DFT results

Within DFT-PBE, the cubic intermetallic YRuBi(110) surface (F-43m) (slab thickness = 7.1 Å) is found to have a D(E) averaged from about 0.2 eV below to about 0.2 eV above EF of 1.010 states/eV per atom.